With DFT-PBEsol, we obtain for triclinic ordered SnZnSe₀.₂₅S₀.₂₅Te₁.₅ (space group P1̄, triclinic) a volume of 25.7 Å³ per atom. Calculations on tetragonal Y₂Co₅P₂ (space group P4/mmm, tetragonal) (+3% equibiaxial strain in (001)) with SevenNet-0 (machine-learned potential) yield a volume of 14.5 Å³ per atom. With DFT-PBEsol, we obtain for orthorhombic PuCo₂Si₂ (space group Fmmm, orthorhombic) (uniaxial [100] strain of +2.25%) a lattice constant a of 5.508 Å, a lattice constant b of 5.395 Å, a lattice constant c of 9.658 Å, a density of 9.675 g/cm³, a mean distance to the nearest neighbour of 2.402 Å and a shortest distance from Si to its first shell of neighbours of 2.261 Å. With DFT-r2SCAN, we obtain for tetragonal Ta₂CoSi₂ (space group P4/mbm, tetragonal) a density of 11.29 g/cm³, a mean distance to the nearest neighbour of 2.402 Å, a lattice constant a of 5.936 Å, a lattice constant c of 3.983 Å and a mean distance from the Co site to its 4 nearest neighbours of 2.294 Å.